monoclinic C3 Sr2 (space group #12) / r²SCAN / electronic permittivity by r2SCAN 6.84
rhombohedral O14 P2 Sb3 Sc1 (space group #166) / r²SCAN / electronic permittivity by r2SCAN 3.23
tetragonal Hg2 P4 Si1 Sn1 (space group #82) / r²SCAN / electronic permittivity by r2SCAN 13.20
monoclinic Al1 Ca2 O6 Sb1 (space group #14) / r²SCAN / electronic permittivity by r2SCAN 3.63
tetragonal As4 Ge1 Sn1 Zn2 (space group #82) / r²SCAN / electronic permittivity by r2SCAN 13.77
hexagonal As1 Be1 Na1 (space group #194) / r²SCAN / electronic permittivity by r2SCAN 7.12
monoclinic C12 In1 N24 Na23 (space group #8) / r²SCAN / electronic permittivity by r2SCAN 2.82
HgCdS2 (space group I-42d) / r²SCAN / electronic permittivity by r2SCAN 7.30
monoclinic Al6 Ca1 O16 Sc4 (space group #12) / r²SCAN / electronic permittivity by r2SCAN 3.33
WO3 (space group Ima2) / r²SCAN / electronic permittivity by r2SCAN 5.30; vs experimental value: WO3 (P21/c): electronic permittivity = 5 (300 K)
triclinic Bi15 F32 O8 Tl1 (space group #1) / r²SCAN / electronic permittivity by r2SCAN 3.91
triclinic Ag4 Hg3 Se9 Sn2 (space group #1) / r²SCAN / electronic permittivity by r2SCAN 9.30